First-principles data

compound & symmetry & functional & result \\
\hline
Cs2MgBr4 & #139 & r2SCAN meta-GGA & Eg (r2SCAN, no SOC) 4.58 eV \\
AgBi3O6 & P2/m & r2SCAN meta-GGA & average QTAIM charge of Ag 1.11 e; average QTAIM charge of Bi 1.95 e; average QTAIM charge of O -1.16 e \\
MnIr3 & #139 & r2SCAN meta-GGA & interband imaginary permittivity ε″ at 0.5 eV 182; interband imaginary permittivity ε″ at 0.75 eV 106; interband imaginary permittivity ε″ at 1 eV 67; interband imaginary permittivity ε″ at 1.25 eV 51; interband imaginary permittivity ε″ at 1.5 eV 49; interband imaginary permittivity ε″ at 2 eV 39 \\
NbCrGa & #38 & r2SCAN meta-GGA & shortest Cr–Cr bond length 2.41 angstrom; shortest Ga–Ga bond length 2.47 angstrom; shortest Cr–Ga distance 2.51 angstrom; shortest Nb–Ga distance 2.85 angstrom \\
AgAlSnS4 & #82 & r2SCAN meta-GGA & average QTAIM charge of Ag 0.45 e; average QTAIM charge of Al 2.34 e; average QTAIM charge of Sn 1.61 e; average QTAIM charge of S -1.10 e \\
SrPt2SnSb & #11 & r2SCAN meta-GGA & R(450 nm) 37 %; R(550 nm) 56 %; R(633 nm) 60 %; R(650 nm) 60 % \\
Sr3BiMnO6 & P21/c & r²SCAN+U & elastic tensor component C46 3.2 GPa \\
Fe5IrPt2 & I4/mmm & r2SCAN meta-GGA & average volume of iron atoms by Bader partitioning 10.5 Å^3; average volume of iridium atoms by Bader partitioning 18.0 Å^3; average volume of platinum atoms by Bader partitioning 18.6 Å^3 \\